Measurements on Ru (hexagonal close packed, P63/mmc) find a work function of 4.71 eV. According to optB88-vdW, the (111) surface of Ru (space group Fm-3m) (15.2 Å film) has a WF of 5.21 eV.